DFT results

When Cu₃MoO₆ in Pa-3, No. 205 (gap: own, wavelength: 260, period: 100, width: 30, height: 150) is calculated with r2SCAN, with independent particles, the thin-film refractive index (n) at λ = 260 nm is 1.88 and the extinction coefficient k of the film at 260 nm is 1.00.